| crystal | symmetry | theory | result |
|---|---|---|---|
| AgNiTe | F-43m | r2SCAN | interband ε2 (0.5 eV) 30; interband ε2 (0.75 eV) 19; interband ε2 (1 eV) 5.5; interband ε2 (1.25 eV) 4.0; interband ε2 (1.5 eV) 7.4; interband ε2 (2 eV) 5.7 |
| AgTe5 | Cmcm | r2SCAN+rVV10 | elastic constant (C11) 128 GPa; elastic constant (C12) 24.7 GPa; elastic constant (C13) 30.5 GPa; elastic constant (C22) 74.6 GPa; elastic constant (C23) 51.4 GPa; elastic constant (C33) 59.6 GPa |
| WNi6Sb | No. 25 | r2SCAN | interband ε2 (3 eV) 17; interband ε2 (5 eV) 8.7 |
| Ba2NiBiN | No. 123 | HSE06 | calculated band gap 0.00 eV |
| V5W4Mn | No. 123 | r2SCAN | site moments (Mn) 2.79 μB |
| Y3PO3 | No. 12 | r2SCAN | electrons per atom (filled shells, Y 4d) 1.4; band centre from the valence band top (filled shells, Y 4d) -4.42 eV; electrons per atom (filled shells, P 3p) 4.2; band centre from the valence band top (filled shells, P 3p) -1.89 eV; electrons per atom (filled shells, O 2p) 4.9; band centre from the valence band top (filled shells, O 2p) -4.72 eV |
| Ti2BiN | No. 194 | r2SCAN | colour CIELAB (L*) 78; colour CIELAB (a*) 5; colour CIELAB (b*) 0.00; colour CIELAB (C*) 5 |
| HfVO4 | P2/c | r2SCAN+U shifted to the HSE06 gap | onset of direct absorption at 1 per μm 3.14 eV; calculated onset above band gap 0.35 eV; onset of direct absorption at 10 per μm 4.75 eV; direct absorption at 589 nm 0.00 per μm; efficiency of an ideal solar cell 0.5 μm thick by direct absorption 3.0 % |
| Ag2Cu2NpS4 | No. 12 | r2SCAN | electron mass (along b) 2.8 m_e; electron mass (at 7° from a) 3.2 m_e; electron mass (at 7° from the normal to the ab plane) 9.0 m_e |
| C2H12F6N2O6P2U2 | No. 2 | r2SCAN+rVV10 | bulk over shear modulus 2.54; longitudinal sound speed 3.76 km/s; transverse sound speed 1.91 km/s; mean sound speed 2.14 km/s; Debye temperature 298 K; minimum lattice thermal conductivity 0.92 W/(m K) |
| Na2Cu2PuS4 | No. 12 | r2SCAN | mean Bader basin volume (Na) 9.9 Å³; mean Bader basin volume (Cu) 12.8 Å³; mean Bader basin volume (Pu) 18.2 Å³; mean Bader basin volume (S) 28.8 Å³ |
| Y4PS3 | No. 221 | r2SCAN | field gradient Vzz (P) 0.00 ×10²¹ V/m²; field gradient Vzz (S) 0.66 ×10²¹ V/m²; field gradient's asymmetry (S) 0.00; quadrupole coupling size (S) 1.10 MHz; highest NQR line (S) 0.550 MHz |